reduced-density amorphous InGaZnO4 (ρ = 4.75 g cm⁻³), Zn atom (with a share of the trapped electrons; neighbours O at 1.83 and 1.87 Å; nearest metal In at 2.59 Å; 2.25 Å from the defect) at an O vacancy (charge 0; the missing O was bonded to 2 In and 1 Zn; nearest metals In at 1.8 Å, Zn at 2.2 Å, In at 2.5 Å, Ga at 3.3 Å and In at 3.6 Å) | HSE06 ΔSCF on r2SCAN geometries (remark: not checked against measurements; a learned potential made the glass; includes a lasting rearrangement of the glass) | Zn 2p binding energy relative to the average for zinc in the defect-free film -0.10 eV